Simulation summary

| Compound | Space group | Case | Functional | Remark | Result | lab value |
|---|---|---|---|---|---|---|
| GaTe | R3m, rhombohedral | 2D slab, 2L | r2SCAN+rVV10 | doubtful | ionisation energy 5.11 eV | GaTe (C2/m): ionisation energy 4.95 eV |
| Ta3N5 | - | (001) film, about 10 Å thick, with V for the outermost Ta | PBEsol | - | electron affinity (EA) 4.61 eV | - |
| GaAl3N4 | P3m1, trigonal | neutral nitrogen self-interstitial, 32-atom supercell at +3% (0001) epitaxial strain | PBEsol | doubtful | total magnetic moment per cell 1 μB | - |
| Ti4PdPt3SnSi3 | R3m | - | PET-OMAD-S (machine-learned potential) | - | isotropic aggregate VS 2.715 km s⁻¹; θD from elastic constants 350.4 K | - |
| TiCrO4 | Pmn21, orthorhombic | (100) surface plane, 7.3 Å slab | WC | - | largest local spin magnetic moment μ_spin 2.422 μB | - |
| In2Ga2SSe3 | P3m1, trigonal | chlorine at the sulfur position, substitution level 1/4 | PBE+D3(BJ) | doubtful: the moment doesn't fit the electron count, so bands are partly filled on this k-mesh | total magnetic moment per cell 0.556 μB; largest local spin magnetic moment μ_spin 0.051 μB | - |
| KCrSb2S7 | C2 | - | MACE-MPA-0 (machine-learned potential) | - | θD from elastic constants 150.3 K | - |
| CdZn2Te3 | P3m1, trigonal | (11-20) surface plane, 8.9 Å slab | PBE | - | calculated minimum direct band gap 1.571 eV | - |
| Sb2S3 | P-3m1 | sheet, 1 layer | PBE+D3(BJ) | - | ionisation energy 5.83 eV | - |
| CaV2As2 | P-3m1, trigonal | (11-20) surface plane, 3.9 Å slab | PBE | - | mean distance to the closest neighbouring atom 2.465 Å; height difference between the highest and lowest nuclei in the film 2.755 Å; minimum interatomic distance 2.195 Å | - |
| Pt3PdSi4 | Pm, monoclinic | neutral missing platinum atom (site 1 of 3), 32 atoms/cell | PBEsol | - | average outward breathing displacement of the defect's nearest neighbours -0.096 Å; largest displacement of a host atom 0.224 Å | - |
| ZrO2 | P42/nmc | (100) surface, 21.7 Å film | PBE | - | surface energy 0.88 J/m2 | ZrO2 (tetragonal, P42/nmc): mean surface energy 0.9 J/m² (powder, nanostructure, surface enthalpy, nanocrystalline, area from XRD crystallite size, oxide melt solution calorimetry) |
| GaAlO3 | R-3, rhombohedral | (11-20) surface plane, 9.9 Å slab | revPBE+D3(BJ) | doubtful: it includes the strain energy of another functional's geometry | surface energy 2.15 J/m2 | - |
| MoSSe | - | 2D slab | HSE06@PBE | - | electron affinity (EA) 3.73 eV | - |
| HfZr2N3 | Immm, orthorhombic | (010) surface plane, 4.5 Å slab | PBEsol | doubtful | density of states within about 0.2 eV of the Fermi energy 0.451 states/eV per atom | - |
| YSc4AlInN7 | Cm, monoclinic | - | PBEsol | - | mean interatomic distance between indium and its 6 nearest neighbouring atoms 2.316 Å; mean interatomic distance between aluminum and its 6 nearest neighbouring atoms 2.169 Å | - |
| Al4Hf2C5 | R-3m, rhombohedral | - | PBEsol | - | atomic volume 11.7 Å³ per atom | - |
| Sn3GeSSe7 | Pm, monoclinic | 2D slab, 2L | LDA | - | ionisation energy 6.06 eV | - |
| NbC | - | (001) surface slab, approx. thickness 9 Å, In instead of the outermost Nb | PBEsol | - | density of states within about 0.2 eV of the Fermi energy 0.324 states/eV per atom | - |
| LaLuN2 | P4/mmm, tetragonal | (110) surface plane, 12.4 Å slab | HSE03 | doubtful: the k-points may have missed a band edge, or a crossing of bands | electron affinity (EA) 2.55 eV | - |
| Nb2S2TeSe | - | 2D slab | LDA | doubtful | density of states within about 0.4 eV of the Fermi energy 0.703 states/eV per atom | - |
| In3Al2GaN6 | C2/m, monoclinic | - | HSE06@PBE | - | calculated band gap 2.15 eV | - |
| Hf2ZrTiO8 | P1, triclinic | - | r²SCAN | doubtful: it includes the strain energy of another functional's geometry | formation energy referenced to the Pc phases of HfZrO4 and HfTiO4 12.35 meV atom⁻¹ | - |
| MgCu4Sn | F-43m, cubic | gallium at the magnesium position, substitution level 1/4 | r²SCAN | - | substitution energy 1.00 eV | - |